Within PET-OMat-S (machine-learned potential), Ti8Ir [I4/mmm, #139] is found to have a formation energy from the elements of -0.19 eV atom⁻¹.